Simulation summary

| compound | case | functional | remark | result |
|---|---|---|---|---|
| MoO2Cl2 adsorbed on the Mo(110) surface precovered with 7.1 × 10^14 CO/cm² | in-plane cell area 1.12 nm² | RPBE//rev-vdW-DF2 | the same calculation in rev-vdW-DF2 missed its lab check on clean surfaces; it may split as it lands | surface binding energy of the adsorbate, Eb (negative if bound) -1.09 eV; adsorption energy relative to that on the clean surface (positive = destabilized) 1.79 eV |
| O3 adsorbed on Ru(0001) precovered with 1.3 hfac per nm² | 1.59 nm² cell, hfac: hexafluoroacetylacetonate | rev-vdW-DF2 | this method missed its lab check on clean surfaces; an adsorbed state may be short-lived; only a state on top of the layer, and a chemisorbed one may have been missed; it may split as it lands | surface binding energy of the adsorbate, Eb (negative if bound) -0.22 eV |